* Cr8NiZn (space group P4mm): DFT-PBE formation energy 0.04 eV per atom